{"compound": "dissociation step *CHCC → *CH + *C2 on the (110) facet of CoSi₂ terminated by both Co and Si", "method": "harmonic transition-state theory on r2SCAN+rVV10//rev-vdW-DF2", "remark": "the same calculation in rev-vdW-DF2 missed its lab check on barriers", "log10 of the forward rate coefficient in s⁻¹ at 200 °C": -5.1, "log10 of the forward rate coefficient in s⁻¹ at 300 °C": -2.0, "log10 of the forward rate coefficient in s⁻¹ at 400 °C": 0.3, "log10 kb (s⁻¹ per site, unit coverages) at 300 °C": 0.6}
{"compound": "the reaction Al(iPr-amd)(C2H5)* → Al(C2H5)* + iPr-amd* on Al/Ni-terminated NiAl(110)", "system": "iPr-amd: N,N'-diisopropylacetamidinate", "method": "harmonic transition-state theory on r2SCAN+rVV10//rev-vdW-DF2", "remark": "the same calculation in rev-vdW-DF2 missed its lab check on barriers", "log10 of the forward rate coefficient in s⁻¹ at 200 °C": 1.2, "log10 of the forward rate coefficient in s⁻¹ at 300 °C": 3.2, "log10 of the forward rate coefficient in s⁻¹ at 400 °C": 4.6, "log10 kb (s⁻¹ per site, unit coverages) at 300 °C": 5.6}
{"compound": "protonation of adsorbed acac by N₂H₄* to form Hacac* and NH₂NH* on Ir(111)", "system": "Hacac: acetylacetone (enol), acac: acetylacetonate", "method": "harmonic transition-state theory on RPBE//rev-vdW-DF2", "log10 of the forward reaction rate per site in s⁻¹ at unit coverages and 200 °C": 9.5, "log10 of the forward reaction rate per site in s⁻¹ at unit coverages and 300 °C": 10.0, "log10 of the forward reaction rate per site in s⁻¹ at unit coverages and 400 °C": 10.4, "log10 kb (s⁻¹ per site, unit coverages) at 300 °C": 9.8}
{"compound": "reaction CH3O* + NH3* → CH3OH* + NH2* on N-terminated ε-TaN(10-11)", "method": "harmonic transition-state theory on r2SCAN+rVV10//rev-vdW-DF2", "remark": "the same calculation in rev-vdW-DF2 missed its lab check on barriers", "log10 of the forward reaction rate per site in s⁻¹ at unit coverages and 200 °C": -1.8, "log10 of the forward reaction rate per site in s⁻¹ at unit coverages and 300 °C": 0.6, "log10 of the forward reaction rate per site in s⁻¹ at unit coverages and 400 °C": 2.3, "log10 kb (s⁻¹ per site, unit coverages) at 300 °C": 5.9}
{"compound": "AlBrCl* → AlCl* + Br* on the Al-terminated Al₃Ti(110) surface", "method": "harmonic transition-state theory on r2SCAN+rVV10//rev-vdW-DF2", "remark": "the same calculation in rev-vdW-DF2 missed its lab check on barriers", "log10 of the forward rate coefficient in s⁻¹ at 200 °C": 9.2, "log10 of the forward rate coefficient in s⁻¹ at 300 °C": 9.8, "log10 of the forward rate coefficient in s⁻¹ at 400 °C": 10.3, "log10 kb (s⁻¹ per site, unit coverages) at 300 °C": 12.1}
{"compound": "BH₂OC(CF₃)(CHC(CF₃)(O))_ad → hfac_ad + BH₂_ad at the rhodium (211) surface", "system": "hfac: hexafluoroacetylacetonate", "method": "harmonic transition-state theory on optB88-vdW//rev-vdW-DF2", "remark": "the same calculation in rev-vdW-DF2 missed its lab check on barriers", "log10 of the forward rate coefficient in s⁻¹ at 200 °C": -0.3, "log10 of the forward rate coefficient in s⁻¹ at 300 °C": 2.0, "log10 of the forward rate coefficient in s⁻¹ at 400 °C": 3.7, "log10 kb (s⁻¹ per site, unit coverages) at 300 °C": 3.1, "log10 of the fraction of gas-phase collisions with the surface that lead to reaction at 300 °C": 0.0}
{"compound": "reaction Al(C2H5)* + H* → Al* + C2H6* on Al-terminated θ-CuAl2(001)", "method": "harmonic transition-state theory on optB88-vdW//rev-vdW-DF2", "remark": "the same calculation in rev-vdW-DF2 missed its lab check on barriers; a lower minimum lies just before the saddle", "log10 of the forward reaction rate per site in s⁻¹ at unit coverages and 200 °C": -1.9, "log10 of the forward reaction rate per site in s⁻¹ at unit coverages and 300 °C": 0.6, "log10 of the forward reaction rate per site in s⁻¹ at unit coverages and 400 °C": 2.4}
{"compound": "reaction Sc(CH3CH(CH2)CH3)Br2* → Sc(CH3C(CH2)CH3)Br2* + H* on Al/Sc-terminated Al3Sc(111)", "method": "harmonic transition-state theory on r2SCAN+rVV10//rev-vdW-DF2", "remark": "the same calculation in rev-vdW-DF2 missed its lab check on barriers; the barrier may be too low, as DFT didn't follow the whole path", "log10 of the forward rate coefficient in s⁻¹ at 200 °C": 7.6, "log10 of the forward rate coefficient in s⁻¹ at 300 °C": 8.6, "log10 of the forward rate coefficient in s⁻¹ at 400 °C": 9.2, "log10 kb (s⁻¹ per site, unit coverages) at 300 °C": 6.2}
{"compound": "elementary step SiH₂CH₃* + * → CH₃* + SiH₂* on tetragonal WSi₂(112) with Si termination", "method": "harmonic transition-state theory on optB88-vdW//rev-vdW-DF2", "remark": "the same calculation in rev-vdW-DF2 missed its lab check on barriers", "log10 of the forward rate coefficient in s⁻¹ at 200 °C": 1.4, "log10 of the forward rate coefficient in s⁻¹ at 300 °C": 3.2, "log10 of the forward rate coefficient in s⁻¹ at 400 °C": 4.4, "log10 kb (s⁻¹ per site, unit coverages) at 300 °C": 0.5}
{"compound": "decomposition of SiCl₃OH* to SiCl₃* + OH* on the Si-terminated (101̄1) facet of hexagonal-phase MoSi₂", "method": "harmonic transition-state theory on rev-vdW-DF2", "remark": "this method missed its lab check on barriers", "log10 of the forward rate coefficient in s⁻¹ at 200 °C": 4.5, "log10 of the forward rate coefficient in s⁻¹ at 300 °C": 5.7, "log10 of the forward rate coefficient in s⁻¹ at 400 °C": 6.6, "log10 kb (s⁻¹ per site, unit coverages) at 300 °C": 3.3, "log10 of the fraction of gas-phase collisions with the surface that lead to reaction at 300 °C": -6.5}
{"compound": "conversion of surface-bound cyclo[C(C(CH₂)₂)CHCHC(CH₃)CHCH] to cyclo[C(C(CH₂)₂)CCHC(CH₃)CHCH] by O adatoms, with OH* as co-product, on Ru(101̄5)", "method": "harmonic transition-state theory on RPBE//rev-vdW-DF2", "log10 of the forward reaction rate per site in s⁻¹ at unit coverages and 200 °C": -6.3, "log10 of the forward reaction rate per site in s⁻¹ at unit coverages and 300 °C": -3.1, "log10 of the forward reaction rate per site in s⁻¹ at unit coverages and 400 °C": -0.8, "log10 kb (s⁻¹ per site, unit coverages) at 300 °C": 1.8}
{"compound": "reaction HCHO* → CH₂* + O* on Ru/Si-terminated CsCl-type RuSi(110)", "method": "harmonic transition-state theory on optB88-vdW//rev-vdW-DF2", "remark": "the same calculation in rev-vdW-DF2 missed its lab check on barriers", "log10 of the forward rate coefficient in s⁻¹ at 200 °C": 2.9, "log10 of the forward rate coefficient in s⁻¹ at 300 °C": 4.7, "log10 of the forward rate coefficient in s⁻¹ at 400 °C": 5.9, "log10 kb (s⁻¹ per site, unit coverages) at 300 °C": 2.3, "log10 of the fraction of gas-phase collisions with the surface that lead to reaction at 300 °C": -4.0}
{"compound": "acac ligand loss from Al(N(CH₃)₂)2(acac)* to give Al(N(CH₃)₂)2* and acac* on the Al/Rh termination of RhAl(110)", "system": "acac: acetylacetonate", "method": "harmonic transition-state theory on r2SCAN+rVV10//rev-vdW-DF2", "remark": "the same calculation in rev-vdW-DF2 missed its lab check on barriers; the saddle has no imaginary mode on a rigid slab; the barrier may be too low, as DFT didn't follow the whole path; a much lower path may exist", "log10 of the forward rate coefficient in s⁻¹ at 200 °C": -0.4, "log10 of the forward rate coefficient in s⁻¹ at 300 °C": 2.3, "log10 of the forward rate coefficient in s⁻¹ at 400 °C": 4.1, "log10 kb (s⁻¹ per site, unit coverages) at 300 °C": 6.2, "log10 of the fraction of gas-phase collisions with the surface that lead to reaction at 300 °C": 0.0}
{"compound": "CH₃CH(CH₃)NCCH₃(ads) → CH₃CH(CH₃)NCCH₂(ads) + H(ads) on NiSi(111) with mixed Ni/Si termination", "method": "harmonic transition-state theory on r2SCAN+rVV10//rev-vdW-DF2", "remark": "the same calculation in rev-vdW-DF2 missed its lab check on barriers", "log10 of the forward rate coefficient in s⁻¹ at 200 °C": 1.6, "log10 of the forward rate coefficient in s⁻¹ at 300 °C": 3.5, "log10 of the forward rate coefficient in s⁻¹ at 400 °C": 4.9, "log10 kb (s⁻¹ per site, unit coverages) at 300 °C": 2.3}
{"compound": "CH₂CCHC(CH₂)OH(a) → CH₂CCHC(CH₂)O(a) + H(a) on the Mo(111) facet", "method": "harmonic transition-state theory on RPBE//rev-vdW-DF2", "log10 of the forward rate coefficient in s⁻¹ at 200 °C": 12.6, "log10 of the forward rate coefficient in s⁻¹ at 300 °C": 12.7, "log10 of the forward rate coefficient in s⁻¹ at 400 °C": 12.8, "log10 kb (s⁻¹ per site, unit coverages) at 300 °C": 0.2, "log10 of the fraction of gas-phase collisions with the surface that lead to reaction at 300 °C": 0.0}
{"compound": "CH₃NH(a) → CH₃N(a) + H(a) on the W(110) facet", "method": "harmonic transition-state theory on rev-vdW-DF2", "remark": "this method missed its lab check on barriers", "log10 of the forward rate coefficient in s⁻¹ at 200 °C": 10.5, "log10 of the forward rate coefficient in s⁻¹ at 300 °C": 11.0, "log10 of the forward rate coefficient in s⁻¹ at 400 °C": 11.4, "log10 kb (s⁻¹ per site, unit coverages) at 300 °C": 0.0}